DFT (PBE) predicts that the (11-20) TiCrC2 surface (#166) (4.4 Å film) (remark: doubtful: it includes the strain energy of another functional's geometry) has a surface energy γ of 3.0 J/m2.
SevenNet-l3i5 (machine-learned potential) gives MnFe2 (#164) an elastic tensor component C44 of 52.79 GPa.
DFT (PBEsol) predicts that Al substituting for Sn (Al_Sn) in SrSnO3 (#148) (1 in 6) has a net spin magnetization integrated over the cell of 1 Bohr magnetons and a maximum spin magnetic moment on a single atom of 0.143 Bohr magnetons.
DFT (PBE) gives HfZrO4 (#50) (remark: doubtful) a directionally averaged hole effective mass (harmonic mean) of 1.355 mₑ.
Measurements on FeTe2 (marcasite, Pnnm) find a band gap of 0.92 eV (polycrystal, thermal gap, from data above 600 K). DFT (PBE) predicts that pyrite-type FeTe2 has a calculated energy gap of 0.0 eV.
SCC-DFTB (tight binding) predicts that the (0001) 4H hexagonal Ag surface (7.0 Å film) has a DOS near E_F (about ±0.2 eV) of 0.376 states/eV per atom.
r²SCAN+D3(BJ) predicts that SnGeSe3S (#6) (remark: doubtful: the gap is so narrow that the bands may be inverted) has a directionally averaged hole effective mass (harmonic mean) of 0.523 mₑ.
PBE0@PBE predicts that a sheet of HfZrS6 (Pm) (1 layer) has a calculated energy gap of 2.8 eV.
DFT (PBEsol) gives CoNi2Cu2 (#139) a DOS near E_F (about ±0.2 eV) of 1.331 states/eV per atom, a spin polarization near the Fermi level of -67.14 % and a maximum spin magnetic moment on a single atom of 1.642 Bohr magnetons.
DFT (PBEsol) predicts that the (10-10) surface of TaW2 (P-3m1) (7.9 Å film) has a DOS near E_F (about ±0.2 eV) of 0.994 states/eV per atom.
DFT (PBEsol) predicts that the (11-20) In5P3Sb2 surface (#160) (8.7 Å film) has a conduction band minimum below the vacuum level of 3.9 eV.
TPSS gives C substituting for N (C_N) (next to 1 Nb and 4 Ta) in Ta5NbN6 (#189) (16.7% C) a DOS near E_F (about ±0.4 eV) of 0.125 states/eV per atom.